r²SCAN run on Ga4Hg4InKS6Se6 in P1, (110) slab finished: surface energy σ = 0.34 J/m2
r²SCAN run on Ge2Sn in Pmma, (103) slab finished: surface energy σ = 0.79 J/m2